DFT results

## monoclinic Ti2Nb2C3 (titanium niobium carbide) [C2/m]
r2SCAN meta-GGA results
superconducting temperature at other mu star (0.10): 0.28 K
superconducting temperature at other mu star (0.16): 0.00 K

## tetragonal ordered Ba0.5Ca0.5Te2 [P4/nbm]
r²SCAN+rVV10 results
computed least direct gap with spin-orbit coupling: 1.14 eV

## La2ZnPtO6 [R-3]
r2SCAN meta-GGA results
isochoric specific heat at 298 K: 0.321 J/(g K)

## hexagonal RbZnBe3F9 (rubidium zinc beryllium fluoride) [P-6c2]
r2SCAN meta-GGA results
remark: signs depend on the cell's orientation
piezoelectric strain coefficient (d22): 1.5 pC/N

## tetragonal Cu2ZnTiS4 (copper zinc titanium sulfide) [I-42m]
r2SCAN meta-GGA results
elastic constant (C11): 108 GPa
elastic constant (C12): 78.2 GPa
elastic constant (C13): 72.0 GPa
elastic constant (C33): 103 GPa
elastic constant (C44): 29.3 GPa
elastic constant (C66): 34.9 GPa

## trirutile-type magnesium ditantalate
r2SCAN meta-GGA results
Frohlich mass (hole): 1.9 m_e
Frohlich mass (electron): 1.9 m_e

## tetragonal BaPd2P2 (barium palladium phosphide) [P4/mmm]
r2SCAN meta-GGA results
vibrational free energy (50 K): 28 meV/atom
vibrational free energy (100 K): 23 meV/atom
vibrational free energy (200 K): 0.0 meV/atom
vibrational free energy (298 K): -34 meV/atom
vibrational free energy (600 K): -180 meV/atom
vibrational free energy (1000 K): -433 meV/atom

## orthorhombic Sr2Sn intermetallic [Pnma], conduction electrons
HSE06 + spin-orbit coupling results
Seebeck coefficient at 900 K (doping 1e+18 per cm³): -288 μV/K
Seebeck coefficient at 900 K (doping 1e+19 per cm³): -371 μV/K
Seebeck coefficient at 900 K (doping 1e+20 per cm³): -222 μV/K
Seebeck coefficient at 900 K (doping 1e+21 per cm³): -102 μV/K